First-principles data

crystal	case	theory	remark	activation energy (E_a) relative to the adsorbed reactant state [eV]
Al(acac)I* → AlI* + acac* on the Al/Ir-terminated IrAl(110) surface	acac: acetylacetonate	RPBE//rev-vdW-DF2	DFT didn't follow the whole path	1.31